Computed values

r2SCAN gives iridium on the tin site in tetragonal rutile SnO2 (total spin moment of 1 μB in the +2 charge state and 2 μB in the +1 charge state) (remark: one charge would lose its carrier to a band; such energies were too low in their lab check) a vertical transition energy for radiative electron capture, initial charge state +2 of 1.35 eV and a vertical excitation energy from the VBM to the defect level, initial charge state +2 of 0.43 eV. PBEsol on r2SCAN+rVV10 geometries gives a (101)-oriented TiO2/ZrO2 superlattice in the rutile structure (alternating blocks of 3 and 1 cation layers, unstressed cell, P21/c, crystallographic axes of ideal rutile) (remark: not checked against measurements; the rutile cell can't hold a distortion that may lower it) a site-averaged aa component of the Ti Born effective charge tensor of 5.98 e, an average Z*_bb(Ti) of 6.25 e, an average Born effective charge of Ti along the c axis of 6.97 e, a site-averaged aa component of the Zr Born effective charge tensor of 5.65 e, an average Z*_bb(Zr) of 5.62 e and an average Born effective charge of Zr along the c axis of 7.74 e. RPBE//rev-vdW-DF2 gives HI/NiAl(100) (Al-terminated) (remark: the same calculation in rev-vdW-DF2 missed its lab check; some starts fell apart, so it may be short-lived) an energy of adsorption (negative = exothermic) of 0.02 eV. r2SCAN predicts that an In atom (bonded to 6 O at 2.15 to 2.25 Å) in amorphous In-Zn-O with In:Zn = 2:1 (undefected host, quenched structure no. 7) (remark: such values missed their lab check, which had only other elements; a learned potential made the glass) has a ¹¹⁵In C_Q of -97 MHz and a quadrupolar asymmetry of 0.62. r2SCAN with a full core hole predicts that an O atom (of a hydroxyl; neighbours Ga at 1.91 Å (which has 5 O), In at 2.37 Å (6 O); H at 0.974 Å; 0.97 Å from the defect) at interstitial H (charge +1; as a hydroxyl; nearest metals Ga at 2.3 Å, Ga at 2.6 Å, In at 2.6 Å, In at 3.0 Å and Ga at 3.0 Å) in amorphous In-Ga-Zn-O (In:Ga:Zn = 2:3:1) (remark: such values missed their lab check; a learned potential made the glass) has an O K-edge XANES onset shift (same atom, with defect minus without) of 1.70 eV and a change in oxygen K-edge X-ray absorption centroid energy from that of the same atom without the defect of 0.72 eV. HSE06 gives an O vacancy near the Al2O3-on-Ge(001) interface after H addition to the defect (in amorphous Al2O3, 0.4 Å from interface 1, where the upper (001) face of Ge meets Al2O3) (remark: one site in one model; includes a wider rearrangement of the stack; not checked against measurements) a H passivation (binding) energy vs. interstitial H at 5.8 Å depth in amorphous Al2O3, E_F − E_V = 0 in Ge, positive if bound of 0.03 eV and a binding energy of H referenced to interstitial H (5.8 Å into the amorphous Al2O3), Fermi energy at mid-gap of Ge, positive = bound of 0.03 eV. r2SCAN+rVV10 gives a shorted metal-ferroelectric-metal structure of Pca2_1 Hf0.5Zr0.5O2(001) with O-terminated RuO2(100) as top and bottom electrodes (8 cation planes thick, ordered alloy, rutile RuO2 strained to fit the film, abrupt single-domain model, polarization counted from cubic fluorite, with 1/2 O added for each outermost cation at its top interface, polarized away from the top interface) (remark: not checked against measurements; sensitive to spin; the film became distorted at an interface) a normal component of the electric field within the film (negative if directed against the polarisation) of -10.6 MV/cm. HSE06 gives Hf on Ga's site next to a vacancy of O in beta-Ga2O3 in C2/m (on the Ga site with 6 O neighbours at a mean 2.00 Å and the O site with 4 Ga neighbours at a mean 2.01 Å, net spin 1 μB at charge +2 and 0 μB at charge +1, in a metastable form at charge +2 and +1) (remark: one charge is never the lowest (negative U); the pair isn't bound at some charges; such values missed their lab check) a Franck–Condon relaxation energy in charge state +2 after a vertical transition from charge state +1 of 1.22 eV, a Huang-Rhys parameter for charge state +2, from the relaxed geometry of charge state +1 of 45, an effective vibrational energy ħΩ of the charge +2 state along the +2/+1 configuration coordinate of 22 meV, a Franck–Condon relaxation energy in charge state +1 after a vertical transition from charge state +2 of 1.22 eV, a Huang-Rhys parameter for charge state +1, from the relaxed geometry of charge state +2 of 40 and an effective vibrational energy ħΩ of the charge +1 state along the +2/+1 configuration coordinate of 26 meV.